Computed values

formula, symmetry, case, theory, remark, computed band gap [eV], experiment
PbSi6C, P3m1, -, GGA-PBEsol, -, 0.00, -
W3Mo, Fm-3m, -, HSE06 hybrid DFT, -, 0.00, -
HfTi2Cu2NiAl3, Amm2, -, HSE06 hybrid DFT, -, 0.00, -
Sc3InN4, Pm-3m, -, GLLB-SC, -, 1.73, -
TiNbRu, I4mm, -, DFT-LDA, -, 0.00, -
AgInS2, Pmn2_1, -, HISS, doubtful, 0.68, "AgInS2 (phase not stated): band gap = 1.9 eV (300 K, thermal gap)"
InAl2NAs2, Cm, at a pressure of 8 GPa, HSE06 hybrid DFT, -, 0.00, -
Cu3NbSe2Te2, Cmm2, -, GW (G0W0 from r²SCAN), -, 1.75, -